First-principles data

[r²SCAN] CaIr2GaAs (space group P4/nmm): volume-normalized absorption cross section of a small nanosphere in water (400–700 nm) = 18 μm²/μm³, volume-normalized absorption cross section of a small nanosphere in water (700–1350 nm) = 6.5 μm²/μm³
[r²SCAN] SrHfPt2 (space group P4/mmm): volume-normalized absorption cross section of a small nanosphere in water (400–700 nm) = 24 μm²/μm³, volume-normalized absorption cross section of a small nanosphere in water (700–1350 nm) = 6.1 μm²/μm³
[r²SCAN] Sc3RhIn2AlGe2 (space group Amm2): volume-normalized absorption cross section of a small nanosphere in water (400–700 nm) = 10 μm²/μm³, volume-normalized absorption cross section of a small nanosphere in water (700–1350 nm) = 3.9 μm²/μm³
[r²SCAN] Mg3Ni2Ag (space group P4/mmm): volume-normalized absorption cross section of a small nanosphere in water (400–700 nm) = 19 μm²/μm³, volume-normalized absorption cross section of a small nanosphere in water (700–1350 nm) = 4.2 μm²/μm³
[r²SCAN] Ba3NiC4 (space group C2/m): volume-normalized absorption cross section of a small nanosphere in water (400–700 nm) = 25 μm²/μm³, volume-normalized absorption cross section of a small nanosphere in water (700–1350 nm) = 13 μm²/μm³
[r²SCAN] Mn3Co8Si5 (space group Pm-3m): volume-normalized absorption cross section of a small nanosphere in water (400–700 nm) = 8.5 μm²/μm³, volume-normalized absorption cross section of a small nanosphere in water (700–1350 nm) = 9.0 μm²/μm³
[r²SCAN] Ru5RhAl6 (space group Cmmm): volume-normalized absorption cross section of a small nanosphere in water (400–700 nm) = 25 μm²/μm³, volume-normalized absorption cross section of a small nanosphere in water (700–1350 nm) = 5.6 μm²/μm³
[r²SCAN] CaAuSb (space group P63/mmc): volume-normalized absorption cross section of a small nanosphere in water (400–700 nm) = 13 μm²/μm³, volume-normalized absorption cross section of a small nanosphere in water (700–1350 nm) = 2.0 μm²/μm³
[r²SCAN] gamma-ZrNiH3: volume-normalized absorption cross section of a small nanosphere in water (400–700 nm) = 16 μm²/μm³, volume-normalized absorption cross section of a small nanosphere in water (700–1350 nm) = 7.9 μm²/μm³
[r²SCAN] Y5Ag (space group P4/mmm): volume-normalized absorption cross section of a small nanosphere in water (400–700 nm) = 22 μm²/μm³, volume-normalized absorption cross section of a small nanosphere in water (700–1350 nm) = 7.0 μm²/μm³
[r²SCAN] NbNiAs (space group Pnma): volume-normalized absorption cross section of a small nanosphere in water (400–700 nm) = 12 μm²/μm³, volume-normalized absorption cross section of a small nanosphere in water (700–1350 nm) = 4.9 μm²/μm³
[r²SCAN] Ca2La3Pt2 (space group C2/m): volume-normalized absorption cross section of a small nanosphere in water (400–700 nm) = 32 μm²/μm³, volume-normalized absorption cross section of a small nanosphere in water (700–1350 nm) = 5.6 μm²/μm³